When Ba4SbAsI2 in P2/m is calculated with r2SCAN+rVV10 shifted to the HSE06 gap, the refractive index at long wavelengths is 2.45, the electronic permittivity is 5.99, the refractive index at 589 nm is 2.78, the birefringence at long wavelengths is 0.028, the birefringence at 589 nm is 0.082 and the onset of direct absorption at 1 per μm is 1.65 eV. When RbSH·H₂O in Cmc2₁ is calculated with r2SCAN+rVV10 shifted to the HSE06 gap, the refractive index at long wavelengths is 1.66, the electronic permittivity is 2.75, the refractive index at 589 nm is 1.69, the birefringence at long wavelengths is 0.040, the birefringence at 589 nm is 0.044 and the Abbe number is 34. When Cu₂Cd₃P₁₀ in R3m is calculated with r2SCAN shifted to the HSE06 gap, the refractive index at long wavelengths is 3.36, the electronic permittivity is 11.3, the refractive index at 589 nm is 4.07, the birefringence at long wavelengths is 0.020, the birefringence at 589 nm is 0.032 and the onset of direct absorption at 1 per μm is 1.69 eV. When LiThBr₅ in C2/c is calculated with r2SCAN+rVV10 shifted to the HSE06 gap, the refractive index at long wavelengths is 1.81, the electronic permittivity is 3.28, the refractive index at 589 nm is 1.86, the birefringence at long wavelengths is 0.035, the birefringence at 589 nm is 0.038 and the Abbe number is 26.